DFT results

Calculations on the (11-20) surface of InB2P2As in P3m1 (3.5 Å film) with SCAN+rVV10 yield an electron affinity of 4.18 eV.

Calculations on an In₂S(10-10) slab in No. 157 (17.1 Å thick layer) with r2SCAN meta-GGA yield an electron affinity of 4.01 eV.

With WC, we obtain for a PdCs₂H₄(100) slab in No. 136 (12.2 Å thick layer) an electron affinity of 0.90 eV.

With DFT-LDA, we obtain for a CdCa₂As₂(110) slab in No. 36 (12.4 Å thick layer) an electron affinity of 2.71 eV.